Computed values

Task: estimate the r2SCAN result for a (111)-oriented orthorhombic ZrIr surface (space group Pmma).
Answer: specific surface energy 1.81 J/m²

Task: estimate the r2SCAN+rVV10 result for a (101)-oriented monoclinic InAl2Sb3 surface (space group Cc).
Answer: specific surface energy 0.69 J/m²

Task: estimate the r2SCAN result for a (001)-oriented tetragonal V5Mn4Fe2 surface (space group I4/mmm).
Answer: specific surface energy 2.81 J/m²

Task: estimate the r2SCAN result for the (101) surface of Zr2Al5Ge (space group Cmmm).
Answer: specific surface energy 1.48 J/m²

Q: What does r2SCAN give for a (10-1)-oriented monoclinic Pd7PtIn2Al2 surface (space group Pm)?
A: The specific surface energy is 1.44 J/m².

Task: estimate the r2SCAN result for a (001)-oriented tetragonal HfTi2N3 surface (space group I4/mmm).
Answer: specific surface energy 1.46 J/m²

Task: estimate the r2SCAN result for a (101)-oriented tetragonal copper metavanadate surface (space group I-42d) (remark: may be polar).
Answer: specific surface energy 0.51 J/m²

Q: What does r2SCAN give for the (010) surface of CuMg2ScSe4 (space group Cm)?
A: The specific surface energy is 0.54 J/m².

Q: What does r2SCAN give for the (110) surface of HfNb2O6 (space group P42/mnm)?
A: The specific surface energy is 0.90 J/m².

Task: estimate the r2SCAN+rVV10 result for a (103)-oriented tetragonal ZrSe surface (space group I4_1md).
Answer: specific surface energy 1.65 J/m²

Task: estimate the r2SCAN result for the (321) surface of Ba2AuAs (space group Fm-3m).
Answer: specific surface energy 0.54 J/m²

Task: estimate the r2SCAN result for a (100)-oriented tetragonal BaMg2Al2N4 surface (space group P4/m).
Answer: specific surface energy 1.32 J/m²

Q: What does r2SCAN give for a (111)-oriented cubic CaCu7O12 surface (space group Im-3)?
A: The specific surface energy is 1.26 J/m².

Q: What does r2SCAN give for a (001)-oriented orthorhombic tantalum monoboride surface (space group Pnma)?
A: The specific surface energy is 3.55 J/m².

Q: What does r2SCAN give for the (110) surface of Rb2BaAu4 (space group I-42d) (remark: perhaps lowered by a distortion)?
A: The specific surface energy is 0.34 J/m².

Task: estimate the r2SCAN result for a (10-17)-oriented rhombohedral NaRhS2 surface (space group R-3m).
Answer: specific surface energy 0.69 J/m²